DFT-r2SCAN gives amorphous Si26.2Al15.4O24.6N33.9 (remark: a learned potential made the glass) a static dielectric constant ε0 of 8.37.

DFT-r2SCAN gives amorphous silicon potassium sodium phosphorus oxide (Si0.5K0.25Na0.15P0.1O1.45) (remark: a learned potential made the glass) a static dielectric constant ε0 of 5.59.

r²SCAN+rVV10 predicts that amorphous zinc silicon tungsten indium oxide (Zn0.39Si0.3W0.2In0.11O1.755) (remark: a learned potential made the glass) has a mass density (ρ) of 4.933 g/cc, a Young's modulus of 63.5 GPa, a ⟨CN_cation⟩ of 4.50, a mean nearest-neighbour bond distance of 1.880 Å and a ΔEf of -2.24 eV atom⁻¹.

r²SCAN+rVV10 gives amorphous Si-doped TiO2 (23 cation % Si) (remark: a learned potential made the glass) a mass density (ρ) of 3.511 g/cc, a Young's modulus of 104 GPa, a ⟨CN_cation⟩ of 5.14, a mean nearest-neighbour bond distance of 1.873 Å and a ΔEf of -3.19 eV atom⁻¹.

r²SCAN with HSE06's shift predicts that amorphous Al32La31Si25Zr12 oxide (remark: a learned potential made the glass) has a calculated E_Tauc of 5.78 eV and a refractive index at a wavelength of 633 nm of 1.823.

r²SCAN with HSE06's shift gives amorphous Te-Se-As-Ge (32 at.% Se, 18 at.% As and 17 at.% Ge, balance Te) (remark: a learned potential made the glass) a refractive index at a wavelength of 1550 nm of 3.293.

DFT-r2SCAN predicts that amorphous Si69Zr24B7 oxynitride with 50% N (remark: a learned potential made the glass) has a static dielectric constant ε0 of 9.93.

r²SCAN with HSE06's shift predicts that amorphous zinc tungsten silicon oxide (Zn0.64W0.2Si0.16O1.56) (remark: a learned potential made the glass) has a refractive index at a wavelength of 633 nm of 1.883.

r²SCAN+rVV10 gives amorphous Ta-Ba-O (cation ratio Ta:Ba = 86:14) (remark: a learned potential made the glass) a mass density (ρ) of 7.449 g/cc, a Young's modulus of 92.1 GPa, a ⟨CN_cation⟩ of 6.08, a mean nearest-neighbour bond distance of 2.123 Å and a ΔEf of -3.10 eV atom⁻¹.

r²SCAN+rVV10 predicts that amorphous Hf52Al48 oxide (remark: a learned potential made the glass) has a mass density (ρ) of 7.002 g/cc, a Young's modulus of 158 GPa, a ⟨CN_cation⟩ of 5.61, a mean nearest-neighbour bond distance of 1.989 Å and a ΔEf of -3.51 eV atom⁻¹.

DFT-HSE06 predicts that amorphous Si41Y30Al29 oxide (remark: a learned potential made the glass) has a calculated band gap Eg including band-tail states of 5.58 eV.

r²SCAN with HSE06's shift predicts that amorphous zinc germanium tungsten oxide (Zn0.55Ge0.28W0.17O1.62) (remark: a learned potential made the glass) has a calculated E_Tauc of 3.92 eV and a refractive index at a wavelength of 633 nm of 1.907.